Computed values

Within DFT (r2SCAN), a vacancy of Zn next to a vacancy of Zn in InGaZnO4 (space group P2/m) (with its cations ordered, in its lowest form at each charge) (remark: the pair may not be bound; the supercell may bias an open shell's anisotropy; not checked against measurements) is found to have a sensitivity of the defect formation energy to biaxial tensile strain in the (001) plane, charge state -3, electron chemical potential at the VBM of -195 meV/% and a dE_f/dε (uniaxial stress ∥ [100], tensile ε > 0, q = -3, E$_{F}$ = E$_{VBM}$) of -42 meV/%.

Within hybrid DFT (HSE06), the ruthenium interstitial (Ru$_{\mathrm{i}}$) in sapphire (alumina) (lowest-energy structure taken separately for each charge) (remark: the supercell may bias an open shell's anisotropy; not checked against measurements) is found to have a sensitivity of the defect formation energy to biaxial tensile strain in the (001) plane, charge state +1, electron chemical potential at the VBM of -261 meV/%, a dE_f/dε for uniaxial stress ∥ [100] (ε > 0 in tension, q = +1, E$_{F}$ = E$_{VBM}$, min. over orientations) of -113 meV/% and a maximum strain derivative of the defect formation energy over orientations, uniaxial tension along [100], charge state +1, Fermi level at the VBM of -75 meV/%.

Within hybrid DFT (HSE06), Ti on Hf's site in HfO2 (space group Pca21) (in its lowest form at each charge) (remark: the supercell may bias an open shell's anisotropy; not checked against measurements) is found to have a sensitivity of the defect formation energy to biaxial tensile strain in the (001) plane, charge state -2, electron chemical potential at the VBM of -53 meV/% and a dE_f/dε (uniaxial stress ∥ [100], tensile ε > 0, q = -2, E$_{F}$ = E$_{VBM}$) of 30 meV/%.

Al on Si's site in α-quartz SiO2 (space group P3221) (in its lowest form at each charge) was studied in DFT (r2SCAN) (remark: the supercell may bias an open shell's anisotropy; not checked against measurements), where its sensitivity of the defect formation energy to biaxial tensile strain in the (001) plane, charge state +1, electron chemical potential at the VBM equals -36 meV/%, its dE_f/dε for uniaxial stress ∥ [100] (ε > 0 in tension, q = +1, E$_{F}$ = E$_{VBM}$, min. over orientations) equals -25 meV/% and its maximum strain derivative of the defect formation energy over orientations, uniaxial tension along [100], charge state +1, Fermi level at the VBM equals 5 meV/%.

Mercury on the silicon site (Hg$_{\mathrm{Si}}$) in β-silicon nitride (space group P6$_{3}$/m, hexagonal) (lowest-energy structure taken separately for each charge) was studied in DFT (r2SCAN) (remark: the supercell may bias an open shell's anisotropy; not checked against measurements), where its sensitivity of the defect formation energy to biaxial tensile strain in the (001) plane, charge state -1, electron chemical potential at the VBM equals -356 meV/%, its dE_f/dε for uniaxial stress ∥ [100] (ε > 0 in tension, q = -1, E$_{F}$ = E$_{VBM}$, min. over orientations) equals -166 meV/% and its maximum strain derivative of the defect formation energy over orientations, uniaxial tension along [100], charge state -1, Fermi level at the VBM equals -34 meV/%.

Within DD-r²SCAN, technetium on the magnesium site (Tc$_{\mathrm{Mg}}$) in magnesium oxide (MgO) (space group Fm$\bar{3}$m, cubic) (lowest-energy structure taken separately for each charge) (remark: the supercell may bias an open shell's anisotropy; not checked against measurements) is found to have a sensitivity of the defect formation energy to biaxial tensile strain in the (001) plane, charge state +2, electron chemical potential at the VBM of -82 meV/% and a dE_f/dε (uniaxial stress ∥ [110], tensile ε > 0, q = +2, E$_{F}$ = E$_{VBM}$) of -38 meV/%.

Within hybrid DFT (HSE06), technetium on the zirconium site (Tc$_{\mathrm{Zr}}$) in monoclinic zirconia (space group P2$_{1}$/c, monoclinic) (lowest-energy structure taken separately for each charge) (remark: the supercell may bias an open shell's anisotropy; not checked against measurements) is found to have a sensitivity of the defect formation energy to biaxial tensile strain in the (001) plane, charge state +1, electron chemical potential at the VBM of 130 meV/% and a dE_f/dε (uniaxial stress ∥ [100], tensile ε > 0, q = +1, E$_{F}$ = E$_{VBM}$) of 59 meV/%.

Rhenium on the gallium site (Re$_{\mathrm{Ga}}$) in beta-gallium oxide (lowest-energy structure taken separately for each charge) was studied in DFT (r2SCAN) (remark: the supercell may bias an open shell's anisotropy; not checked against measurements), where its sensitivity of the defect formation energy to biaxial tensile strain in the (001) plane, charge state +2, electron chemical potential at the VBM equals -54 meV/% and its dE_f/dε (uniaxial stress ∥ [100], tensile ε > 0, q = +2, E$_{F}$ = E$_{VBM}$) equals 17 meV/%.